First-principles data

* low-density amorphous structure of InGaZnO₄ at 4.75 grams per cubic centimetre, O atom (bonded to 2 In and 1 Zn; 3.01 Å from the defect) at an O vacancy (charge +2; the missing O was bonded to 1 In and 2 Zn; nearest metals In at 2.3 Å, Zn at 2.5 Å, Zn at 2.8 Å, Ga at 3.2 Å and Ga at 3.4 Å): r²SCAN (remark: not checked against measurements; a learned potential made the glass; without the cell's charged background, about 0.2 eV higher per unit of positive charge; with the core hole its sign may differ) O 1s binding energy shift in the initial-state approximation, relative to the O mean in the pristine film 0.32 eV, defect-induced initial-state shift in the O 1s binding energy of the same atom 1.09 eV